{"compound": "InGaZnO₄ in a low-density amorphous state at 4.75 g/cm³", "system": "O atom (neighbours Ga at 1.82 Å (which has 4 O), Zn at 1.98 Å (4 O), In at 2.04 Å (5 O); 2.95 Å from the defect) at interstitial H (charge -1; as H on metal; nearest metals In at 1.8 Å, Ga at 2.8 Å, In at 3.1 Å, In at 3.1 Å and Zn at 3.2 Å)", "method": "r²SCAN ΔSCF", "remark": "not checked against measurements; a learned potential made the glass; usually not the lowest form at this charge; without the cell's charged background, about 0.2 eV higher per unit of positive charge", "O 1s core-level shift (CLS) from the mean O binding energy in the pristine film [eV]": -0.71}